Calculated properties

formula; space group; system; method; remark; conduction-band effective mass [mₑ]
CoCr2SnO6; R3, No. 146; -; r2SCAN+rVV10; doubtful; 8.98
MgB2Se2S2; Cm, No. 8; -; r2SCAN+D3(BJ)-ATM; -; 0.55
BeSiSb2; I-42d; -; LDA; -; 0.30
Cd2MgSeTe2; P3m1, No. 156; -; PBEsol; -; 0.08
LiAu2BiCl6; R-3; -; HLE16; -; 1.01
Ba3Br5Cl; Amm2, No. 38; -; r2SCAN+D3(BJ)-ATM; -; 0.58
GaRhF6; R-3, No. 148; -; HSE06; -; 1.61
magnesite (magnesium carbonate); R-3c, No. 167; +0.75% biaxial strain in the (0001) plane; PBEsol; -; 1.17
RbCsI2S6; Pm; -; HSE06; -; 0.52
Li2BrClF8; P-4, No. 81; -; LDA; -; 3.26
MgAg2Te2; P-3m1, No. 164; -; AM05; doubtful; 0.07
ordered Ag2CdSiSe0.5S3.5; Pm, No. 6; -; MS-PBEl; -; 0.21